orthorhombic In2NbZr3 in No. 65 by r2SCAN meta-GGA => bulk modulus 110 GPa
rhombohedral AlPt6Zn8 in No. 148 by r2SCAN meta-GGA => nearest-neighbour Pt–Zn distance 2.52 Å, nearest-neighbour Pt–Al distance 2.54 Å
Ca2CeS4 in Pbam by r2SCAN shifted to the HSE06 gap => refractive index na at 589 nm 2.59, refractive index nb at 589 nm 2.70, refractive index nc at 589 nm 2.65
monoclinic AuBa3Zn3 in No. 12 by r2SCAN meta-GGA => mean Bader charge on barium atoms 1.07 e, mean Bader charge on gold atoms -1.24 e, mean Bader charge on zinc atoms -0.66 e
orthorhombic Cl5Na2Pd in No. 63 by r2SCAN+rVV10 => palladium 4d density of states at the Fermi energy per eV per palladium atom 0.26, chlorine 3p density of states at the Fermi energy per eV per chlorine atom 0.063
monoclinic Ba2O11ScV3 in No. 14 by r2SCAN shifted to the HSE06 gap => static refractive index n(0) 1.97, electronic contribution to the dielectric constant 3.89, index of refraction n for 589 nm light 2.02, Δn (long-wavelength limit) 0.051, 589 nm birefringence 0.054, Abbe number Vd 28
tetragonal Pb3Se4Sr in No. 139 by r2SCAN + SOC => VB spin splitting 0.00 meV, linear spin-splitting coefficient for holes 0.00 eV Å, CB spin splitting 0.00 meV, conduction-band spin-splitting coefficient α 0.00 eV Å
hexagonal BErNi4 in No. 191 by r2SCAN meta-GGA => stiffness coefficient c11 292 GPa, stiffness coefficient c12 109 GPa, stiffness coefficient c13 123 GPa, stiffness coefficient c33 331 GPa, stiffness coefficient c44 77.2 GPa